Computed values

- amorphous InGaZnO4 with 6.9 OH per nm², O atom (in C5HF6O2; bonded to C, and to Ga of the surface; one of 2 alike) of reacted hexafluoroacetylacetone (enol) (split into C5HF6O2 (on Ga) and H (on O)), coverage 0.86 per nm²: r²SCAN ΔSCF on r²SCAN+rVV10 geometries (remark: its lab check passed, but had no case like this; one small patch, and a learned potential made the glass; the surface is metastable, as it has a lower form; other products may be lower) core-level O 1s binding energy (from the vacuum level of the adsorbate-free surface, calibrated to one measured line) 537.20 eV, core-level O 1s binding-energy shift (relative to the substrate's own line) 2.66 eV, initial-state part of the O 1s shift (relative to the substrate's own line) 1.75 eV, final-state (screening) part of the O 1s shift (relative to the substrate's own line) 0.91 eV
- hydroxylated α-Al2O3(0001), with 15.3 bridging OH per nm², surface O atom (bonded to H and 2 Al, and to Mg of the adsorbate; donating 2 H bonds to O; 0.1 Å above the adsorbate-free surface's top heavy atom; one of 2 alike) beside intact adsorbed MgCp2, coverage 0.73 per nm²: PBEsol ΔSCF on r²SCAN+rVV10 geometries (remark: its lab check passed, but had no case like this; partly dissociated, with a bond stretched by over 18%) core-level O 1s binding energy (from the vacuum level of the adsorbate-free surface, calibrated to one measured line) 535.94 eV, core-level O 1s binding-energy shift (relative to the substrate's own line) 1.60 eV
- am-SiO2 with a surface OH concentration of 4.1 per nm², surface O atom (bonded to H and Si, and to Zr of the adsorbate; donating an H bond to O; 1.3 Å below the adsorbate-free surface's top heavy atom; one of 2 alike) beside intact adsorbed ZrCl4, adsorbed at an areal density of 0.69/nm²: PBEsol ΔSCF on r²SCAN+rVV10 geometries (remark: its lab check passed, but had no case like this; one small patch, and a learned potential made the glass; the surface is metastable, as it has a lower form) core-level O 1s binding energy (from the vacuum level of the adsorbate-free surface, calibrated to one measured line) 538.83 eV, core-level O 1s binding-energy shift (relative to the substrate's own line) 0.67 eV
- bare monoclinic HfO2(-111), surface O atom (bonded to 2 Hf, and to Hf of the adsorbate; 0.1 Å above the adsorbate-free surface's top heavy atom) beside intact adsorbed HfCp(NMe2)3, coverage 0.76 per nm²: PBEsol ΔSCF on r²SCAN+rVV10 geometries (remark: its lab check passed, but had no case like this) core-level O 1s binding energy (from the vacuum level of the adsorbate-free surface, calibrated to one measured line) 535.00 eV, core-level O 1s binding-energy shift (relative to the substrate's own line) -0.66 eV
- Mo(110)-(2×1)-O (θ = 1/2, 3-fold hollow sites), O atom (bonded to H and C; donating an H bond to O) of intact adsorbed acetylacetone (enol), adsorbed at an areal density of 0.89/nm²: RPBE ΔSCF on r²SCAN+rVV10 geometries (remark: its lab check passed, but had no case like this; at best metastable, as a reacted form is lower) core-level O 1s binding energy (from the Fermi level, calibrated to one measured line) 532.73 eV
- pristine Cu(111), O atom (bonded to C; O-C 1.17 Å; one of 2 alike) of intact adsorbed tricarbonyl(1,3-cyclohexadiene)ruthenium, adsorbed at an areal density of 1.14/nm²: PBEsol ΔSCF on r²SCAN+rVV10 geometries (remark: its lab check passed, but had no case like this; at best metastable, as a reacted form is lower) core-level O 1s binding energy (from the Fermi level, calibrated to one measured line) 531.81 eV
- pristine W(110), O atom (in C6H5CoO; bonded to C, and to W of the surface) of the adsorbed product of the step CoCp(CO)2 → Co(C5H5)(CO)* + CO*, adsorbed at an areal density of 0.88/nm²: RPBE ΔSCF on r²SCAN+rVV10 geometries (remark: its lab check passed, but had no case like this; the product may have lower forms) core-level O 1s binding energy (from the Fermi level, calibrated to one measured line) 530.72 eV
- bare cubic TaN(100), distorted, O atom (bonded to H and O, and to Ta of the surface) of intact adsorbed H2O2, coverage 0.65 per nm²: r²SCAN ΔSCF on r²SCAN+rVV10 geometries (remark: its lab check passed, but had no case like this; the thin slab distorts; the surface is metastable, as it has a lower form; the slab is probably too thin, so it may be 0.4 eV off; at best metastable, as a reacted form is lower) core-level O 1s binding energy (from the Fermi level, calibrated to one measured line) 533.80 eV
- bare m-ZrO2(-111) surface, surface O atom (bonded to H and 2 Zr; 0.1 Å above the adsorbate-free surface's top heavy atom) beside reacted HCl (split into Cl (on Zr) and H (on O)), adsorbed at an areal density of 0.75/nm²: r²SCAN ΔSCF on r²SCAN+rVV10 geometries (remark: its lab check passed, but had no case like this; other products may be lower) core-level O 1s binding energy (from the vacuum level of the adsorbate-free surface, calibrated to one measured line) 536.73 eV, core-level O 1s binding-energy shift (relative to the substrate's own line) 1.58 eV, initial-state part of the O 1s shift (relative to the substrate's own line) 0.41 eV, final-state (screening) part of the O 1s shift (relative to the substrate's own line) 1.17 eV
- silicon (100) surface (2×1) whose dimers each carry one hydrogen atom and one OH group, with all the groups on the same side of the row, surface O atom (bonded to Si, and to Hf of the adsorbate; level with the adsorbate-free surface's top heavy atom; one of 2 alike) beside the adsorbed product of the step O-H* + O-Hf(NEtMe)3* → (O)2Hf(NEtMe)2* + HNEtMe (earlier: Hf(NEtMe)4 binds at O-H and loses NEtMe as HNEtMe), adsorbed at an areal density of 0.85/nm²: PBEsol ΔSCF on r²SCAN+rVV10 geometries (remark: its lab check passed, but had no case like this; the product may have lower forms) core-level O 1s binding energy (from the vacuum level of the adsorbate-free surface, calibrated to one measured line) 535.17 eV
- TiN(001)/a-HfO2/TiN(001) MIM structure with 5.2 added oxygen atoms per nm², O atom (bonded to 1 Si at 1.66 Å and 2 Hf at 2.23 to 2.27 Å; bonded to the added Si; 2.0 Å into the amorphous HfO2 from the electrode's outer plane) at Si on Ti's site (0.9 Å outside the electrode's outer plane) in a stack: PBEsol ΔSCF on r²SCAN geometries (remark: atoms' shifts narrowly missed their lab check; one small model of the interface; the stack has a lower, rebuilt form; includes a wider rearrangement of the stack; atoms move off their sites; the oxide's binding energies are probably too high) core-level O 1s binding energy (from the Fermi level, calibrated to one measured line) 530.66 eV
- CoSi2(111) without adsorbates, its outer trilayer consisting of one Co plane between two Si planes, O atom (bonded to H and C, and to Si of the surface) of intact adsorbed iPrOH, adsorbed at an areal density of 0.91/nm²: RPBE ΔSCF on r²SCAN+rVV10 geometries (remark: its lab check passed, but had no case like this) core-level O 1s binding energy (from the Fermi level, calibrated to one measured line) 533.98 eV
- bare (010)-oriented β-Ga2O3 surface, surface O atom (bonded to 4 Ga; 1.6 Å below the adsorbate-free surface's top heavy atom) beside reacted EtSH (split into C2H5S (on Ga) and H (on O)), adsorbed at an areal density of 0.73/nm²: HSE06 ΔSCF on r²SCAN+rVV10 geometries (remark: its lab check passed, but had no case like this; the surface is metastable, as it has a lower form; other products may be lower) core-level O 1s binding energy (from the vacuum level of the adsorbate-free surface, calibrated to one measured line) 536.80 eV, core-level O 1s binding-energy shift (relative to the substrate's own line) 0.51 eV
- gaseous formic acid (HCOOH), O atom (bonded to C), isolated gas-phase molecule: RPBE ΔSCF on r²SCAN+rVV10 geometries core-level O 1s binding energy (from the vacuum level, calibrated to one measured line) 538.80 eV, core-level O 1s binding-energy shift (relative to O bonded to 2 H in gaseous H2O) -1.10 eV
- fully oxygen-covered TiN(111), with the O adatoms extending the N sublattice and a third of them carrying H, surface O atom (bonded to 3 Ti; 0.1 Å below the adsorbate-free surface's top heavy atom; one of 3 alike) beside reacted Sn(NMe2)4 (split into C6H20N3Sn (with H2 from the slab, with no bond to the surface) and C2H7N (with H from the slab, with no bond to the surface)), adsorbed at an areal density of 1.08/nm²: r²SCAN ΔSCF on r²SCAN+rVV10 geometries (remark: its lab check passed, but had no case like this; an idealized termination; other products may be lower) core-level O 1s binding energy (from the Fermi level, calibrated to one measured line) 530.07 eV
- (2×1)-reconstructed Si0.5Ge0.5(100) with each dimer atom capped by a single H, O atom (bonded to 2 Si of the surface) of reacted O3 (split into O (on Si) and O2 (on Ge and Si)), adsorbed at an areal density of 0.82/nm²: PBEsol ΔSCF on r²SCAN+rVV10 geometries (remark: one random arrangement of the alloy; other products may be lower) core-level O 1s binding energy (from the vacuum level of the adsorbate-free surface, calibrated to one measured line) 536.02 eV
- amorphous SiO2 film with Ru(0001) top and bottom electrodes and 1.1 × 10¹⁴ cm⁻² of extra oxygen, mean line of the regular O atoms 3 to 5.5 Å from the metal in the amorphous SiO2 in a stack: LAK ΔSCF on r²SCAN geometries (remark: one small model of the interface; the oxide's binding energies are probably too high) core-level O 1s binding energy (from the Fermi level, calibrated to one measured line) 532.36 eV
- Ir(111)-(2×2) with 0.25 ML of O in fcc sites, O atom (bonded to O, and to Ir of the surface) of intact adsorbed O2, adsorbed at an areal density of 0.98/nm²: RPBE ΔSCF on r²SCAN+rVV10 geometries core-level O 1s binding energy (from the Fermi level, calibrated to one measured line) 530.72 eV
- clean NiSi(010) (Pnma setting, b the shortest axis), O atom (in C2H3O; bonded to C, and to Si of the surface) of reacted acetic acid (split into C2H3O (on Ni and Si) and OH (on Si)), adsorbed at an areal density of 0.89/nm²: PBEsol ΔSCF on r²SCAN+rVV10 geometries (remark: its lab check passed, but had no case like this; the thin slab distorts; the surface is metastable, as it has a lower form; other products may be lower) core-level O 1s binding energy (from the Fermi level, calibrated to one measured line) 531.45 eV
- Ru(0001) surface with a 1/4 ML p(2×2) oxygen adlayer in hcp hollow sites, surface O atom (bonded to Ru, and to Si of the adsorbate; 0.9 Å above the adsorbate-free surface's top heavy atom) beside reacted SiH3(NiPr2) (split into C6H14NSi (on O and Ru) and 3 × H (on Ru)), adsorbed at an areal density of 0.99/nm²: RPBE ΔSCF on r²SCAN+rVV10 geometries (remark: its lab check passed, but had no case like this; other products may be lower) core-level O 1s binding energy (from the Fermi level, calibrated to one measured line) 529.22 eV
- orthorhombic Hf0.5Zr0.5O2 slab between the (111) surfaces of two TiN electrodes, with a further 5.6 O atoms per square nanometre, added O atom (bonded to 6 Ti at 2.12 to 2.25 Å; 1.1 Å into the electrode from the electrode's outer plane that the polarization points towards) at O on N's site (1.1 Å into the electrode from the electrode's outer plane that the polarization points towards) in a stack: PBEsol ΔSCF on r²SCAN geometries (remark: atoms' shifts narrowly missed their lab check; one small model of the interface; the oxide has a head-to-head domain wall) core-level O 1s binding energy (from the Fermi level, calibrated to one measured line) 532.09 eV